According to r²SCAN, the sodium thorium antimonide Na2ThSb2 (P-3m1, No. 164) has a formation energy of -0.82 eV/atom.
At the r²SCAN level, the V-Ag compound VAg3 (Pm-3m, No. 221) shows a formation energy of 0.26 eV/atom.
According to GGA-PBEsol, the Ti-W compound Ti3W (Amm2, No. 38) has a formation energy of 0.03 eV/atom.
According to BEEF-vdW, the Ba-Pt compound BaPt3 (R-3m, No. 166) (-3% [11-20] uniaxial strain) has a density of states within about 0.2 eV of the Fermi level of 0.610 states/eV per atom, a mean Fermi velocity of 5.202 10⁵ m/s, an energy relative to the unstrained cell of 13.01 meV/atom and a uniaxial stress, positive in tension of -5.528 GPa.
According to LDA, Ba2ZrSnO6 (Fm-3m) has a volume of 14.0 Å³/atom.
According to HSE, the Ti-Pd-Cu-In compound TiPdCuIn (F-43m, No. 216) (remark: without LO-TO splitting) has a highest zone-center phonon of 209 cm-1.
According to HSE, the In-Ga-Zn compound InGa2Zn (P4/mmm, No. 123) (remark: doubtful: it relaxed to a cell whose proportions differ from the given one's by over 8%) has a density of states within about 0.2 eV of the Fermi level of 0.317 states/eV per atom, a mean Fermi velocity of 13.56 10⁵ m/s, an elastic constant C11 of 56.89 GPa, an elastic constant C12 of 44.85 GPa, an elastic constant C13 of 44.59 GPa and an elastic constant C33 of 53.99 GPa.
At the PET-OMat-S (machine-learned potential) level, the strontium magnesium gold germanide SrMgAuGe2 (I-4m2, No. 119) shows a volume of 22.2 Å³/atom.